4H-SiC, Zn atom occupying a Si lattice site (Zn$_\text{Si}$), 4H polytype, charge +1, spin 3/2, on the hexagonal site of Si, about C3v symmetry, nucleus: Si with 4 C at 1.87 to 1.89 Å, 1.87 Å from the atom with the most spin, mean of 6 alike by DD-PBE0 on HSE06 geometries (remark: the isotropic part lacks core polarization) -> isotropic hyperfine constant a(²⁹Si) 7.32 MHz, A$_{dip}$(²⁹Si) (A∥ = A$_{iso}$ + 2A_dip) -0.58 MHz
diamond cubic Si [Fd-3m], interstitial Os, charge -1, spin 1/2, about D2d symmetry, nucleus: Si with 4 Si at 2.30 to 2.35 Å, 4.77 Å from the atom with the most spin, mean of 4 alike by r2SCAN on HSE06 geometries (remark: the isotropic part lacks core polarization) -> isotropic hyperfine constant a(²⁹Si) 4.75 MHz, A$_{dip}$(²⁹Si) (A∥ = A$_{iso}$ + 2A_dip) 0.37 MHz
alpha-quartz SiO$_{2}$ [P3$_{2}$21], Ge–C defect pair (Ge$_\text{Si}$–C$_\text{Si}$), charge +1, spin 1/2, about C1 symmetry, nucleus: Si with 4 O at 1.61 Å, 4.12 Å from the atom with the most spin by PBEsol on HSE06 geometries (remark: the isotropic part lacks core polarization) -> isotropic hyperfine constant a(²⁹Si) -0.35 MHz, A$_{dip}$(²⁹Si) (A∥ = A$_{iso}$ + 2A_dip) -0.33 MHz
β-Si$_{3}$N$_{4}$ [P6$_{3}$/m], vacancy–C defect pair (v$_\text{N}$–C$_\text{Si}$), charge -2, spin 1/2, on the N site with 3 Si at a mean 1.74 Å, about C1 symmetry, nucleus: Si with 4 N at 1.73 to 1.76 Å, 2.9 Å from the atom with the most spin by DD-PBE0 on HSE06 geometries (remark: the isotropic part lacks core polarization) -> isotropic hyperfine constant a(²⁹Si) -22.9 MHz, A$_{dip}$(²⁹Si) (A∥ = A$_{iso}$ + 2A_dip) -2.27 MHz
sinoite (Si$_{2}$N$_{2}$O), vacancy–B defect pair (v$_\text{N}$–B$_\text{Si}$), charge -1, spin 1/2, about C1 symmetry, nucleus: Si with 1 O at 1.65 Å, 2 N at 1.74 to 1.77 Å and 1 Si at 2.48 Å, 3.43 Å from the atom with the most spin by r2SCAN on HSE06 geometries (remark: this charge is never the stable one; the isotropic part lacks core polarization) -> isotropic hyperfine constant a(²⁹Si) -463 MHz, A$_{dip}$(²⁹Si) (A∥ = A$_{iso}$ + 2A_dip) -19.5 MHz